DFT results

crystal	space group	system	method	result
rhombohedral Sc$_3$Se$_4$	R3m, No. 160	-	r²SCAN, for the best-conducting or the mean polarisation	photon energy at which the interband ε$_2$ reaches 1 for the best-conducting or the mean polarization 0.57 eV
hexagonal Ca$_3$CrS$_5$	P6$_3$/mcm, No. 193	-	r²SCAN, for the best-conducting or the mean polarisation	photon energy at which the interband ε$_2$ reaches 1 for the best-conducting or the mean polarization 1.30 eV
monoclinic Ca$_2$Ho$_3$Se$_6$	C2/m, No. 12	-	r²SCAN+rVV10, for the best-conducting or the mean polarisation	photon energy at which the interband ε$_2$ reaches 1 for the best-conducting or the mean polarization 3.09 eV; E$_{pl}$ of the lowest plasmon mode (best-conducting or average polarization) 1.23 eV
monoclinic La$_4$B$_2$N$_5$	C2/m, No. 12	-	r²SCAN, for the best-conducting or the mean polarisation	photon energy at which the interband ε$_2$ reaches 1 for the best-conducting or the mean polarization 0.92 eV; E$_{pl}$ of the lowest plasmon mode (best-conducting or average polarization) 0.88 eV
orthorhombic Y$_2$AsO	Pmmn, No. 59	-	r²SCAN, for the best-conducting or the mean polarisation	photon energy at which the interband ε$_2$ reaches 1 for the best-conducting or the mean polarization 0.85 eV; E$_{pl}$ of the lowest plasmon mode (best-conducting or average polarization) 0.82 eV
cubic Ca$_3$GeN	Pm$\bar{3}$m, No. 221	wavelength: 633, thickness: 10	PBEsol, for the best-conducting or the mean polarisation	photon energy at which the interband ε$_2$ reaches 1 for the best-conducting or the mean polarization 0.35 eV
rhombohedral HfSBr	R3m, No. 160	-	r²SCAN+rVV10, for the best-conducting or the mean polarisation	photon energy at which the interband ε$_2$ reaches 1 for the best-conducting or the mean polarization 1.72 eV; E$_{pl}$ of the lowest plasmon mode (best-conducting or average polarization) 0.69 eV
Sb3SiSe6	R3	-	r²SCAN, for the best-conducting or the mean polarisation	photon energy at which the interband ε$_2$ reaches 1 for the best-conducting or the mean polarization 0.69 eV